Simulation summary

BaLaAgS3 (space group C2/m), neutral Vac_Ag, 36 atoms per supercell by r2SCAN -> calculated widest gap in the density of states around EF 1.571 eV, calculated energy gap between occupied and unoccupied states 0.000 eV
NaCl-type sodium hydride(001), film thickness 11.9 Å by HSE06@PBE -> calculated band gap Eg 4.1 eV
β-lead(II) oxide (space group Pbcm), Si_Pb, 1/16 substitution by HSE06 (remark: doubtful: it includes the strain energy of another functional's geometry) -> substitution energy -1.4 eV
TlCoBiCl6 (space group P312), Br substituting for Cl, 1 in 18 by PBEsol (remark: doubtful) -> calculated widest gap in the density of states around EF 0.812 eV
Rh5AgIn4(101) (space group P4/mmm), film thickness 12.5 Å by MACE-MPA-0 (machine-learned potential) -> E_surf 1.7 J/m²
CuAlSe2 (copper aluminum diselenide) (space group P42/m), (101) surface plane, film thickness 8.3 Å by LDA -> calculated min. direct gap 2.032 eV [expt.: bulk CuAlSe2 (chalcopyrite, I-42d): band gap 2.67 eV]
Y2ScGa6 (space group P6/mmm), (10-10) surface, 19.0 Å film by LDA (remark: doubtful: it includes the strain energy of another functional's geometry) -> E_surf 1.4 J/m²
V2Al3(001) (space group P4132), film thickness 6.6 Å by r2SCAN -> mean NN distance 2.529 Å, slab thickness between the outermost nuclei 5.844 Å, minimum distance between any two atoms 2.214 Å
CsRb3Tl2Cl10 (space group Pmm2) by r2SCAN (remark: doubtful) -> hole effective mass mh* harmonically averaged over directions 1.860 m_e
defect chalcopyrite cadmium thioaluminate, Si_Al (site 2 of 2), 1/10 substitution by PBEsol -> substitution energy 2.8 eV
ScHfGe4(110) (space group Amm2), film thickness 8.0 Å by PBEsol -> work function φ 4.2 eV
Sn3Ge4C(11-20) (space group P3m1), film thickness 8.1 Å by r2SCAN -> mean NN distance 2.356 Å, slab thickness between the outermost nuclei 7.382 Å, minimum distance between any two atoms 1.842 Å
Mg4AgGa5 (space group P4/mmm) by r2SCAN (remark: doubtful) -> near-Fermi-level density of states (DOS, window half-width ≈ 0.2 eV) 0.295 states/eV per atom
FeNi7 (space group P4/mmm), neutral Vac_Ni (site 2 of 3), 32-atom supercell, Fe-rich conditions by SevenNet-l3i5 (machine-learned potential) -> formation energy E_f 1.3 eV
CoCl3 (cobalt(III) chloride) (space group R-3) by r²SCAN+rVV10 -> cell length a 5.714 Å, unit cell dimension c 16.80 Å, calculated density 3.466 g/cm³, mean NN distance 2.236 Å, avg. interlayer spacing 5.602 Å
Ba2PtAl(11-20) (space group R3m), film thickness 8.9 Å by r2SCAN -> near-Fermi-level density of states (DOS, window half-width ≈ 0.2 eV) 0.787 states/eV per atom